Computed values

baddeleyite-type hafnia, Zr_Hf-Nb_Hf, charge -1, spin 1, about C1 symmetry, nucleus: Nb with 7 O at 2.11 to 2.28 Å, part of the defect and with the most spin / PBEsol on HSE06 geometries (remark: not checked against measurements) / ⁹³Nb quadrupolar coupling constant (CQ): 42.6 MHz